[HSE06 ΔSCF on r2SCAN+rVV10 geometries] dried amorphous SiO2 substrate with exposed, strained silicon sites and 1.4 × 10¹⁴ free OH groups per cm², Cl atom (in Cl5Ta; bonded to Ta; Cl-Ta 2.26 Å) of reacted TaCl5 (inserted into a surface Si-O bond), surface concentration Γ = 0.69 nm⁻² (remark: its lab check passed, but had no case like this; one small patch, and a learned potential made the glass; the surface is metastable, as it has a lower form; other products may be lower): Cl 2p3/2 binding energy (referenced to the vacuum level of the adsorbate-free surface, calibrated to one measured line) = 205.33 eV
[RPBE ΔSCF on r2SCAN+rVV10 geometries] bare Ru(0001) surface, Cl atom (bonded to 3 Ru of the surface) of the adsorbed product of the step MoO2Cl2 → MoO2Cl* + Cl*, surface concentration Γ = 0.99 nm⁻² (remark: its lab check passed, but had no case like this; the product may have lower forms): Cl 2p3/2 core-level binding energy relative to EF (calibrated against one experimental peak) = 198.86 eV